gold(I) bromide, substitutional S on the Br site in a sheet, 1-in-18 replacement / HSE06 (remark: doubtful: the cells may be in different spin or electronic states, so their differences needn't come from the stated change) / calculated width of the largest electronic gap close to EF 2.472 eV
delta-Pd2Al3 (space group P-3m1), (0001) surface plane, 20.9 Å thick layer / r2SCAN / average DOS within approximately ±0.2 eV of the Fermi level 0.214 states/eV per atom
rhombohedral antimony(III) telluride (space group R-3m), sheet, layer number N = 1 / LDA / calculated E_gap 0.69 eV; vs experiment: bulk Sb2Te3 (rhombohedral, R-3m): band gap = 0.3 eV
MgZnO2 (space group R3m), (11-20) surface plane, 4.9 Å thick layer / PBE+D3(BJ) / conduction band minimum below the vacuum level 3.47 eV
Al4Ga2Se3S3, sheet / PBE (remark: doubtful) / conduction band minimum below the vacuum level 3.96 eV
RuRh (space group C2/m), (001) surface plane, 9.2 Å thick layer / PBE / workfunction 4.64 eV
zinc selenide, (10-10) film, ca. 10 Å thick / PBE+D3(BJ) / calculated E_gap 1.65 eV
Hf2ZrS6 (space group R-3) / CHGNet 0.3.0+D3(BJ) (machine-learned potential) / volume 22.2 Å³ per atom
LiInO2 (space group I41/amd), (100) surface, 10.8 Å film / PBE / ionization potential 5.54 eV
MgCdS2 (space group R-3m), (11-20) surface, 11.4 Å film / PBE / conduction band minimum below the vacuum level 4.33 eV
3R-silver indium oxide, (11-20) surface plane, 6.6 Å thick layer / vdW-DF-cx / conduction band minimum below the vacuum level 4.62 eV
ReSTe (space group I-4m2), neutral S-on-Re antisite, 24-atom cell, from the pure elements / PET-OMat-S (machine-learned potential) / defect formation energy 3.12 eV